Crystal, Case, Theory, Ti–N_LG distance (LG: leaving group) [Å]
intermediate in the aqueous cleavage of the Ti-N bond of Ti(OOH)(OH)2-NHTi(OH)3 (a cluster model of titanium nitride in peroxide) by H3PO4, "3 further explicit waters, etchant at 1 mol/L, a path on which the metal first binds the new group; at this point: with the bond whole and a new group other than water on the metal", B3LYP-D4/C-PCM, 2.067